Calculated properties

Formula & Theory & Remark & VBO (film − the substrate) [eV] & CBO (film − the substrate) [eV] \\
\hline
I-42d CuGaSe2(110) on P-4m2 Si3Ge(112) [diamond structure (110)] & r²SCAN+rVV10 & not checked against measurements & -0.21 & -0.09 \\
As2Te3(100) [C2/m]/RbTmS2(0001) [R-3m] & r²SCAN+rVV10 with HSE06 band edges & 4f levels left out & -0.45 & -2.96 \\